α-cristobalite SiO2(101) with 4.9 single silanols per nm², N atom (in NH2; bonded to 2 H, and to O of the surface; accepting an H bond from O, donating an H bond to O) of reacted NH (turned into NH2 (with H from the slab, on O)), coverage 0.61 per nm² by r2SCAN ΔSCF on r2SCAN+rVV10 geometries (remark: its lab check passed, but had no case like this; other products may be lower) -> N 1s XPS binding energy referred to the vacuum level of the surface before adsorption and calibrated to a single measured peak 406.85 eV
inward transport of atomic nitrogen at the IrSi (011) facet terminated by silicon, axes b < a < c, 1.3 N atoms/nm², from its most stable site up to 2.15 Å deep to that 2.15 to 4.3 Å deep by RPBE + harmonic transition-state theory on rescaled rev-vdW-DF2 geometries and vibrations (remark: not checked against measurements; a whole plane shifted sideways, so it may depend on the slab's size) -> log₁₀(k/s⁻¹) at 200 °C 2.1, log₁₀(k/s⁻¹) at 300 °C 4.1, log₁₀(k/s⁻¹) at 400 °C 5.4
step with initial state cyclo[CCCCHCHCH]* and final state CCHCHCHCC* on Mo (321) by RPBE//rev-vdW-DF2 (remark: the barrier may be too low, as DFT didn't follow the whole path) -> activation barrier relative to the adsorbed reactant 0.54 eV
clean (100) surface of TiN, tricarbonyl(2,3-dimethylbutadiene)ruthenium adsorbed on a full inhibitor layer of acetylacetone (enol) (bound by Hacac → C5H7O2* + ½ H2; 3.4 per nm²), 1.78 nm² cell by rev-vdW-DF2//r2SCAN+rVV10 (remark: not checked against measurements; its electronic state is in doubt) -> molecular adsorption energy (negative if bound) -0.42 eV
rutile TiO2, fluorine atom occupying an oxygen lattice site, charge 0, spin 1/2, about Cs symmetry, nucleus: Ti with 6 O at 1.88 to 2.01 Å, 2.84 Å from the atom with the most spin by DFT-HSE06 (remark: not checked against measurements) -> e²qQ/h of ⁴⁷Ti 21.6 MHz, electric field gradient asymmetry parameter 0.15
SiGe (F-43m) at a substitutional Al doping level of 3.7×10²⁰ cm⁻³ (Si-site dopant fraction x = 1.56%), ordered alloy, periodic array of neutral dopants, at the undoped r2SCAN lattice, no spin-orbit coupling by TASK on r2SCAN geometries (remark: the same calculation in HSE06 missed its lab check) -> rigid-band optical mass of the undoped host at the same hole density 0.273 m0, unscreened intraband plasma energy ħω_p of the dopant-free host with the Fermi level rigidly shifted to the same hole density 1.36 eV
clean monoclinic HfO2(001), ordered monolayer of the thiol C4H10S (R-SH → RS* + H*, R = butyl, H* on a surface anion) by rev-vdW-DF2 (remark: not checked against measurements; a small difference, which magnifies errors) -> reaction energy ΔEr per molecule inserted into the monolayer (from 2.53 to 3.79 molecules/nm², negative if downhill) -1.6 eV
a-Si3N4 with 4.3 NH2/nm² and 4.3 NH/nm², reaction N-[C3H7Cl2Si]* + MoCl5 → N-MoCl4* + [C3H7Cl2Si]Cl at a full inhibitor layer of trichloro(propyl)silane (bound by Si(nPr)Cl3 + H* → SiC3H7Cl2* + HCl; 2.6 per nm²), less one molecule per cell,, 1.16 nm² cell, gas at 10 Pa by transition-state theory on rev-vdW-DF2//r2SCAN+rVV10 (remark: not checked against measurements; from a constrained structure, not a true saddle; its edge-sharing tetrahedra may be unusually reactive; one patch of a glass that a learned potential made; the separated products may be too high; the slab has a lower form; with estimated vibrations) -> base-10 logarithm of the per-site net rate in s⁻¹ at 250 °C, assuming no competing reactions -19.3, base-10 logarithm of the per-site net rate in s⁻¹ at 400 °C, assuming no competing reactions -15.5, base-10 logarithm of the per-site net rate in s⁻¹ at 550 °C, assuming no competing reactions -13.0
gaseous MoF6⁻, doublet, anion of: molybdenum hexafluoride by ωB97X-D3(BJ) -> ZPE correction 0.333 eV, lowest harmonic vibrational wavenumber 89 1/cm, highest harmonic frequency ω_max 690 1/cm
non-crystalline In–Ga–Zn oxide with [In]:[Ga]:[Zn] = 3:1:1, O atom (bonded to 2 In and 1 Ga; to 2 In, 1 Ga and 1 Zn without the defect; 2.44 Å from the defect) at interstitial H (charge +1; as a hydroxyl; nearest metals In at 2.4 Å, In at 2.5 Å, In at 2.6 Å, Ga at 3.1 Å and In at 3.1 Å) by DFT-r2SCAN (remark: not checked against measurements; a learned potential made the glass; without the cell's charged background, about 0.2 eV higher per unit of positive charge; with the core hole its sign may differ) -> initial-state oxygen 1s core-electron binding energy minus its mean value in the film without defects 0.42 eV, O 1s binding energy shift without final-state effects, relative to the same atom in the absence of the defect 0.01 eV
non-crystalline In–Ga–Zn oxide with [In]:[Ga]:[Zn] = 2:1:1, O atom (bonded to 3 In and 1 Zn; 2.41 Å from the defect) at an O vacancy holding one H (charge -1; as H on metal; the missing O was bonded to 3 In and 1 Zn; nearest metals Zn at 1.8 Å, In at 2.2 Å, In at 2.7 Å, In at 2.8 Å and In at 3.4 Å) by DFT-r2SCAN (remark: such values missed their lab check; a learned potential made the glass; it may ionize in a larger cell; metals trap two of the electrons, and in HSE06 such forms are almost never as stable as charge +1) -> electric quadrupole coupling constant C_Q of the O-17 nucleus -2.90 MHz, quadrupolar asymmetry parameter ηQ 0.43
gaseous VCl3(NHMe), name: trichloro(methylamido)vanadium by ωB97M-V without VV10//ωB97X-D3(BJ) (remark: not checked against measurements) -> mean static electronic polarisability 15.5 Å3